Calculated properties

| compound | symmetry | case | functional | remark | result |
|---|---|---|---|---|---|
| CaZn<sub>2</sub>As<sub>2</sub> | P-3m1 | (0001)-plane biaxial strain: -1% | PBE0 | - | theoretical smallest direct gap 2.033 eV |
| ZnInNO | Pmc2<sub>1</sub> | - | LDA | - | theoretical smallest direct gap 0.159 eV |
| SrLi2SiTe4 | I-42m | +1.6% biaxial strain in the (001) plane | GGA-PBEsol | - | theoretical smallest direct gap 0.484 eV |
| Ga<sub>6</sub>PAs<sub>5</sub> | C222 | - | r²SCAN | - | volume 22 Å³ per atom |
| Hf<sub>4</sub>WCr | P4/mmm | - | HSE06 | - | density of states within about 0.2 eV of the Fermi level 0.677 states/eV per atom; spin polarisation near the Fermi level -15.78 %; largest spin moment on one atom 3.643 μB |
| η-AuSn<sub>4</sub> | Ccce | (010)-plane biaxial strain: +1.6% | SevenNet-l3i5 (machine-learned potential) | without LO-TO splitting | highest zone-center phonon frequency 116 cm⁻¹ |
| ZrTiMo<sub>2</sub>Si<sub>2</sub> | P4mm | - | r²SCAN | - | lowest optical phonon at the zone centre (negative if imaginary) 132.6 cm⁻¹ |
| GaAl3N4 | R3m | at 4 GPa | PET-OMAD-S (machine-learned potential) | - | mean lattice thermal conductivity at 300 K 136.7 W/(m K); lattice thermal conductivity across the c axis at 300 K 174.2 W/(m K); mean lattice thermal conductivity at 300 K with a single isotope of each element 142.7 W/(m K) |